| compound | system | functional | remark | result |
|---|---|---|---|---|
| In₂Te₃ monolayer in the α-In₂Se₃ structural family | optimized from a polar initial structure, lower metal tetrahedrally and upper metal octahedrally coordinated | PBEsol | not checked against measurements | a-axis lattice constant 4.309 Å; vertical distance between the topmost and bottommost atoms 7.32 Å; z of the middle anion minus the mean metal z 0.477 Å; OOP 2D polarization (positive when pointing up) -8 pC/m; electric potential of the vacuum above relative to the vacuum below -0.903 V |
| a bilayer of GaSe-type GaInS2 (S-Ga-In-S from the bottom) on SnSe2 sliding from AbC AbbA to AbC BccB stacking | sites lettered from the bottom, anions in capitals, strained to a common lattice | r2SCAN+rVV10 | not checked against measurements | a-axis lattice constant 3.759 Å; biaxial strain ε applied to the SnSe₂ layer -1.48 %; biaxial strain of the GaSe-type GaInS2 (S-Ga-In-S from the bottom) layer 1.34 %; magnitude of the electrostatic potential step across a lone GaSe-type GaInS2 layer on this lattice 0.342 V; change in the vacuum-to-vacuum electric potential difference, top minus bottom 6.4 mV; 2D switchable OOP polarization (half the absolute change in dipole moment per area) 0.028 pC/m |
| 4-layer stack of GaSe in AbbA CaaC BccB CbbC stacking | stacking listed bottom to top, anions in uppercase | rev-vdW-DF2 | not checked against measurements | lattice const. (fixed to the 1L value) 3.783 Å; potential step (top vacuum minus bottom vacuum) 48.1 mV; OOP 2D polarization (positive when pointing up) 0.426 pC/m |